DFT results

monoclinic HfO<sub>2</sub>, Ca on the Hf site complexed with an interstitial Cu atom
functional: HSE06 hybrid DFT
remark: the host may rearrange around Ca_Hf(0)
binding energy (positive if they attract) (Fermi level at the host's own trapped hole's level): -0.12 eV
binding energy (positive if they attract) (between neutral defects): 6.36 eV